First-principles data

Cd2HgS2Se (Cmc21), (100) surface, 12.6 Å film by hybrid DFT (HSE06) → surface formation energy 0.3 J/m²
tetragonal Ru2CuO6 (P4_2/mnm, No. 136), (100) slab, 4.5 Å slab by vdW-DF (remark: doubtful: it includes the strain energy of another functional's geometry) → surface formation energy 1.0 J/m²
cubic CsKSiH6 (F-43m, No. 216), (110) slab, 8.6 Å slab by PET-OMat-S (machine-learned potential) → surface formation energy 0.1 J/m²
orthorhombic CsRbTlBi (Imm2, No. 44), (010) slab, 9.4 Å slab by hybrid DFT (HSE06) (remark: doubtful: it includes the strain energy of another functional's geometry) → surface formation energy 0.2 J/m²
CuIn2Se3Cl (Cm), (010) surface, 6.1 Å film by DFT (LDA) (remark: doubtful: it includes the strain energy of another functional's geometry) → surface formation energy 0.6 J/m²
tetragonal MgSc3Au2 (P4/mmm, No. 123), (101) slab, 13.0 Å slab by DFT (LDA) (remark: doubtful: it includes the strain energy of another functional's geometry) → surface formation energy 1.5 J/m²
orthorhombic SrMgPtGa2 (Imm2, No. 44), (100) slab, 4.4 Å slab by HSE03 (remark: doubtful: it includes the strain energy of another functional's geometry) → surface formation energy 0.8 J/m²
D022 VPd3, (100) slab, 7.6 Å slab by PET-OMat-S (machine-learned potential) (remark: not the ground state) → surface formation energy 1.8 J/m²
tetragonal NbAsO5 (P4/n, No. 85), (100) slab, 13.2 Å slab by r2SCAN+D3(BJ)-ATM+SOC (remark: doubtful: it includes the strain energy of another functional's geometry) → surface formation energy 1.3 J/m²
rhombohedral IrCu3 (R-3m, No. 166), (11-20) slab, 5.2 Å slab by DFT (LDA) (remark: doubtful: it includes the strain energy of another functional's geometry) → surface formation energy 2.9 J/m²
Mg2CdZnSe4 (I-42m), (100) surface, 11.8 Å film by hybrid DFT (HSE06) → surface formation energy 1.1 J/m²
orthorhombic ScNb2B4 (Immm, No. 71), (010) slab, 8.4 Å slab by hybrid DFT (HSE06) (remark: doubtful: it includes the strain energy of another functional's geometry) → surface formation energy 4.1 J/m²
trigonal Pt3Pd2Zn4 (P-3m1, No. 164), (11-20) slab, 8.5 Å slab by r2SCAN+D3(BJ)-ATM → surface formation energy 1.7 J/m²
orthorhombic ordered In0.6Ga0.2Al0.2Sb (Imm2, No. 44), (100) slab, 9.0 Å slab by DFT (LDA) (remark: doubtful: it includes the strain energy of another functional's geometry) → surface formation energy 0.6 J/m²
trigonal ordered Ga0.25Al0.75P0.75As0.25 (P3m1, No. 156), (11-20) slab, 3.9 Å slab by DFT (r2SCAN) → surface formation energy 0.7 J/m²
tetragonal AgCuTl2Cl6 (I4/mmm, No. 139), (100) slab, 13.7 Å slab by DFT (r2SCAN) → surface formation energy 0.2 J/m²
monoclinic La2AlSi (P2_1/m, No. 11), (010) slab, 12.2 Å slab by AM05 (remark: doubtful: it includes the strain energy of another functional's geometry) → surface formation energy 1.2 J/m²
hexagonal Mg3PdAl3Ge2 (P-62m, No. 189), (10-10) slab, 11.7 Å slab by DFT (PBEsol) → surface formation energy 1.0 J/m²
TaNbWMo (P4mm), (110) surface, 9.0 Å film by vdW-DF-C09 (remark: doubtful: it includes the strain energy of another functional's geometry) → surface formation energy 3.3 J/m²
tetragonal Ca2Pd2Bi (P4/mbm, No. 127), (100) slab, 3.9 Å slab by rev-vdW-DF2 (remark: doubtful: it includes the strain energy of another functional's geometry) → surface formation energy 1.0 J/m²
tetragonal HfTaC2 (P4/nmm, No. 129), (101) slab, 9.0 Å slab by r2SCAN+SOC (remark: doubtful: it includes the strain energy of another functional's geometry) → surface formation energy 3.9 J/m²
rhombohedral InGeTe2 (R-3m, No. 166), (11-20) slab, 8.5 Å slab by PET-OMat-S (machine-learned potential) → surface formation energy 0.2 J/m²
hexagonal NbAuSe2 (P6_3/mmc, No. 194), (11-20) slab, 8.5 Å slab by PET-OMAD-S (machine-learned potential) → surface formation energy 0.9 J/m²
FrNa2SbS4 (I-42m), (100) surface, 7.3 Å film by PET-MAD-S 1.6 (machine-learned potential) → surface formation energy 0.3 J/m²
monoclinic ordered Cd0.8Hg0.2S0.6Te0.4 (Cm, No. 8), (010) slab, 4.3 Å slab by HISS (remark: doubtful: it includes the strain energy of another functional's geometry) → surface formation energy 0.2 J/m²
tetragonal MoCo3Al2 (P4/mmm, No. 123), (110) slab, 3.9 Å slab by MACE-MPA-0 (machine-learned potential) → surface formation energy 2.3 J/m²
orthorhombic B5P2AsSb2 (Imm2, No. 44), (010) slab, 5.1 Å slab by DFT (r2SCAN) (remark: doubtful: the cells may differ in a second way, such as a distortion that only some of them made, so their differences needn't come from the stated change) → surface formation energy 1.5 J/m²
Pt2Ni8Ga (C2/m), (001) surface, 10.9 Å film by PET-OMat-S (machine-learned potential) → surface formation energy 2.3 J/m²
tetragonal SrNi4Sn2 (I4/mcm, No. 140), (101) slab, 13.7 Å slab by SG4 (remark: doubtful: it includes the strain energy of another functional's geometry) → surface formation energy 1.4 J/m²
orthorhombic LaRh6In5 (Cmmm, No. 65), (010) slab, 6.8 Å slab by DFT (PBEsol) → surface formation energy 1.4 J/m²
orthorhombic PbSnS3 (Pnma, No. 62), (010) slab, 3.9 Å slab by DFT (LDA) (remark: doubtful: it includes the strain energy of another functional's geometry) → surface formation energy 0.3 J/m²
Y2FeC2 (C2/m), (010) surface, 10.0 Å film by PET-OMat-S (machine-learned potential) → surface formation energy 1.0 J/m²